Calculated properties

DFT-PBEsol predicts that a BaCa(110) slab (space group P4/nmm, no. 129) (film thickness 9.9 Å) has a workfunction of 2.5 eV.